- unsupported (-101) nanosheet comprising 6 cationic layers of m-ZrO<sub>2</sub> (P21/c), bare: PBEsol on r2SCAN+rVV10 geometries (remark: not checked against measurements) surface energy (mean of both faces) 1.29 J/m2, energy relative to the bulk monoclinic (P21/c) phase 474.8 meV per cation, magnitude of the difference between its faces' vacuum levels 0.00 eV
- vacuum-separated Hf<sub>0.5</sub>Zr<sub>0.5</sub>O<sub>2</sub> (110) slab containing 6 cation planes and constructed from the tetragonal structure (space group P42/nmc), indexed on a 3.6 × 3.6 × 5.2 Å cell, Hf and Zr in alternate planes, with 2 × (O added as a peroxide) on each face per 26 Å² cell: r2SCAN on r2SCAN+rVV10 geometries (remark: not checked against measurements; it may have no barrier to the lower form; only metastable) surface energy (mean of both faces, relative to the crystal and free O2 at 0 K) 2.14 J/m2, energy relative to the bulk monoclinic (P21/c) phase and free O2 at 0 K 699.2 meV per cation, energy change from the bare film (per O added as a peroxide, taking up O2, negative if favorable) 0.184 eV, magnitude of the difference between its faces' vacuum levels 0.01 eV
- free-standing (201) slab of antipolar orthorhombic (Pbca) HfO<sub>2</sub> with 12 cation layers, indexed on a 10.0 × 5.2 × 5.0 Å cell, bare: PBEsol on r2SCAN+rVV10 geometries (remark: not checked against measurements) surface energy (mean of both faces) 1.61 J/m2, energy relative to the bulk monoclinic (P21/c) phase 351.2 meV per cation, energy of the crystal that it was cut from relative to the bulk monoclinic (P21/c) phase 42.3 meV per cation, magnitude of the difference between its faces' vacuum levels 0.00 eV